When B3 AlP is calculated with a photodiode's simulation (drift-diffusion, with HSE06's gap and AMSET on r2SCAN's bands), the quantum efficiency at a wavelength of 470 nm is 0.00 %.